crystal	system	functional	remark	bond distance R(Mo–H) [angstrom]	bond distance R(Mo–O) [angstrom]	shortest Mo–Mo bond length [angstrom]	maximum Mo–Mo bond length [angstrom]	Mo–N(ads) bond length [angstrom]
O-covered Mo(110) (0.50 ML, threefold sites, 2×1)	surface Mo atom (bonded to H, O and 10 Mo, and to N of the adsorbate; 1.1 Å below the adsorbate-free surface's top heavy atom) beside the adsorbed product of the step NH3 → NH2* + H* (NH3 dissociates at a bond to H), at a coverage of 0.89/nm²	r²SCAN+rVV10	the product may have lower forms	2.05	2.11	2.66	3.25	2.17